Simulation summary

Within PBEsol, the neutral zirconium self-interstitial in Sc3ZrSb2 in P-4m2, #115 (24 atoms per supercell) (remark: doubtful: a label or description may not fit the structure that was computed) is found to have a near-Fermi-level density of states (DOS, window half-width ≈ 0.4 eV) of 0.906 states/eV per atom.

A gallium dopant on a germanium site (next to 2 Ge, 4 Hf and 3 Zr) in HfZrGe2 in Pmc21, #26 (1 of 16 replaced) was studied in HSE12s, where its near-Fermi-level density of states (DOS, window half-width ≈ 0.4 eV) equals 0.263 states/eV per atom.

Within PBEsol, Au3InSb2 in Cmcm, #63 is found to have a near-Fermi-level density of states (DOS, window half-width ≈ 0.4 eV) of 0.368 states/eV per atom.

Within r²SCAN, Cs2IrClBr5 in I4mm is found to have a near-Fermi-level density of states (DOS, window half-width ≈ 0.4 eV) of 0.580 states/eV per atom, a DOS spin polarization near EF of -50.96 % and a largest local magnetic moment (spin contribution) of 0.563 Bohr magnetons.

PtAg15 in P-6m2, #187 was studied in v2-sregTM, where its near-Fermi-level density of states (DOS, window half-width ≈ 0.4 eV) equals 0.303 states/eV per atom.

Within r²SCAN+SOC, Na6CdGe2 in C2/m is found to have a near-Fermi-level density of states (DOS, window half-width ≈ 0.4 eV) of 0.126 states/eV per atom.

Within r²SCAN, Ti2Ta5Nb in I4/mmm is found to have a near-Fermi-level density of states (DOS, window half-width ≈ 0.4 eV) of 1.441 states/eV per atom.

Within HSE06+D3(BJ), VSnS2Se2 in P-3m1, #164 is found to have a near-Fermi-level density of states (DOS, window half-width ≈ 0.4 eV) of 0.117 states/eV per atom, a DOS spin polarization near EF of 88.40 % and a largest local magnetic moment (spin contribution) of 1.304 Bohr magnetons.

Within r²SCAN+rVV10, YAgAl in P31m, #157 is found to have a near-Fermi-level density of states (DOS, window half-width ≈ 0.4 eV) of 0.539 states/eV per atom.

Within HSE06, a neutral vacancy on the germanium sublattice (next to 1 Mo, 5 Si and 4 W) in W3MoGe4Si4 in P4mm, #99 (48 atoms per supercell) is found to have a near-Fermi-level density of states (DOS, window half-width ≈ 0.4 eV) of 0.213 states/eV per atom.

Within r²SCAN+SOC, HfTi2Si2 in P4/mbm is found to have a near-Fermi-level density of states (DOS, window half-width ≈ 0.4 eV) of 0.668 states/eV per atom.

Within LDA, Pd6BC in P312, #149 is found to have a near-Fermi-level density of states (DOS, window half-width ≈ 0.4 eV) of 0.427 states/eV per atom.

An indium dopant on a zinc site in Zr5Zn in P4/mmm, #123 (25% In doping) was studied in mBEEF, where its near-Fermi-level density of states (DOS, window half-width ≈ 0.4 eV) equals 1.149 states/eV per atom.

Within r²SCAN+D3(BJ), In2Te3 in C2/m, #12 is found to have a near-Fermi-level density of states (DOS, window half-width ≈ 0.4 eV) of 0.309 states/eV per atom.

Within SCAN, a neutral interstitial carbon atom in Sc3O in P63/mcm, #193 (24 atoms per supercell) is found to have a near-Fermi-level density of states (DOS, window half-width ≈ 0.4 eV) of 0.971 states/eV per atom.

Within LDA, Nb3Te2 in I4/mmm, #139 is found to have a near-Fermi-level density of states (DOS, window half-width ≈ 0.4 eV) of 0.570 states/eV per atom.

Within r²SCAN+SOC, a neutral B-on-P antisite in BaIr2BP in I4mm (25-atom cell) is found to have a near-Fermi-level density of states (DOS, window half-width ≈ 0.4 eV) of 0.273 states/eV per atom.

Within PBEsol, Fe2Co5Pt in R3m, #160 is found to have a near-Fermi-level density of states (DOS, window half-width ≈ 0.4 eV) of 1.163 states/eV per atom, a DOS spin polarization near EF of -49.15 % and a largest local magnetic moment (spin contribution) of 2.526 Bohr magnetons.

A neutral Nb vacancy (site 2 of 2) in ZrNb2N3 in R32 (48-atom cell) was studied in AM05, where its near-Fermi-level density of states (DOS, window half-width ≈ 0.4 eV) equals 0.321 states/eV per atom.

A neutral vacancy on the boron sublattice in Ba2CaPt7B2 in C2/m, #12 (36 atoms per supercell) was studied in rev-vdW-DF2, where its near-Fermi-level density of states (DOS, window half-width ≈ 0.4 eV) equals 0.331 states/eV per atom.

A neutral ruthenium-on-gallium antisite defect (next to 3 Ru and 6 Sc) in ScRuGa in P-62m, #189 (27 atoms per supercell) was studied in r²SCAN, where its near-Fermi-level density of states (DOS, window half-width ≈ 0.4 eV) equals 0.538 states/eV per atom.

Within r²SCAN, a neutral rhodium-on-germanium antisite defect (4-fold site) in La2Rh4ZnGe3 in P-4m2, #115 (30 atoms per supercell) is found to have a near-Fermi-level density of states (DOS, window half-width ≈ 0.4 eV) of 0.545 states/eV per atom.

Within PBEsol, a titanium dopant on a molybdenum site (next to 12 Fe and 4 Mo) in ScMo3Fe8 in P3m1, #156 (1 of 9 replaced) (remark: doubtful) is found to have a near-Fermi-level density of states (DOS, window half-width ≈ 0.4 eV) of 1.290 states/eV per atom, a DOS spin polarization near EF of 1.87 %, a total spin magnetic moment of the cell of 6.092 Bohr magnetons and a largest local magnetic moment (spin contribution) of 1.087 Bohr magnetons.

A neutral copper-on-gold antisite defect in Pd5Au2Cu in I4/mmm, #139 (32 atoms per supercell) was studied in r²SCAN+SOC, where its near-Fermi-level density of states (DOS, window half-width ≈ 0.4 eV) equals 0.947 states/eV per atom.